Q: What does PET-OMAD-S (machine-learned potential) give for As substituting for Se in MgCd3SeTe3 [Amm2] (1 in 4)?
A: The substitution energy is 1.45 eV.

Q: What does r2SCAN meta-GGA give for a substitutional Bi impurity at the Rh site (Bi_Rh) in orthorhombic BaSr2RhO5 [Immm] (substitution level 1/4)?
A: The substitution energy is 0.34 eV.

Q: What does DFT (PBEsol) give for a substitutional Se impurity at the Te site (Se_Te) (site 3 of 8) in monoclinic ordered Cd0.125Hg0.875Te [Cm] (substitution level 1/24)?
A: The substitution energy is -0.07 eV.

Task: estimate the MACE-MPA-0 (machine-learned potential) result for a substitutional As impurity at the O site (As_O) (next to 1 Sn) in K2NiF4-type Ba2SnO4 (substitution level 1/20).
Answer: substitution energy 5.20 eV

Q: What does vdW-DF-cx give for a substitutional Ru impurity at the Zn site (Ru_Zn) in B1 ZnO (substitution level 1/27) (remark: doubtful: it includes the strain energy of another functional's geometry)?
A: The substitution energy is 3.29 eV.

Task: estimate the r2SCAN meta-GGA result for a substitutional Cd impurity at the vanadium site (Cd_V) in zircon-type BiVO4 (substitution level 1/6) (remark: doubtful: it includes the strain energy of another functional's geometry).
Answer: substitution energy 10.17 eV

Task: estimate the MACE-MPA-0+D3(BJ) (machine-learned potential) result for a substitutional P impurity at the S site (P_S) in trigonal W2SSeTe2 [P3m1] (substitution level 1/4).
Answer: substitution energy 1.21 eV

Q: What does PET-OMat-S (machine-learned potential) give for a substitutional Sn impurity at the Ge site (Sn_Ge) in tetragonal LaPd4Ge2 [P42/mnm] (substitution level 1/8)?
A: The substitution energy is 0.35 eV.

Q: What does DFT (PBEsol) give for a substitutional Mn impurity at the Ti site (Mn_Ti) in hexagonal Ti2Si3 [P63/mmc] (substitution level 1/16)?
A: The substitution energy is 1.25 eV.

Q: What does r2SCAN+D3(BJ) give for a substitutional Al impurity at the Ga site (Al_Ga) in orthorhombic perovskite YGaO3 (substitution level 1/8) (remark: doubtful: it includes the strain energy of another functional's geometry)?
A: The substitution energy is -3.11 eV.

Q: What does HSE06 hybrid DFT give for a substitutional Bi impurity at the Si site (Bi_Si) (next to 1 Ir, 7 Nb and 1 Si) in monoclinic Nb2IrSi2 [C2/m] (substitution level 1/12)?
A: The substitution energy is 3.16 eV.

Task: estimate the r2SCAN+SOC result for Hg substituting for Al (next to 6 Al, 2 Cu, 2 Ti and 2 W) in Ti2WCuAl8 [Amm2] (1 in 24) (remark: doubtful: it includes the strain energy of another functional's geometry).
Answer: substitution energy 0.78 eV

Task: estimate the r2SCAN meta-GGA result for a substitutional Br impurity at the Cl site (Br_Cl) in trigonal Na3InCl6 [P-31c] (substitution level 1/24).
Answer: substitution energy 0.41 eV

Q: What does MACE-MPA-0 (machine-learned potential) give for a substitutional Pb impurity at the Sb site (Pb_Sb) in rhombohedral BaRh2Sb [R-3m] (substitution level 1/8)?
A: The substitution energy is 1.42 eV.

Q: What does r2SCAN meta-GGA give for Sn substituting for In in ScIr2In [Fm-3m] (1 in 8)?
A: The substitution energy is 0.26 eV.

Task: estimate the DFT (PBEsol) result for a substitutional Te impurity at the Se site (Te_Se) (6-fold site) in rhombohedral Ba3MgY3Se8 [R-3m] (substitution level 1/16).
Answer: substitution energy 1.14 eV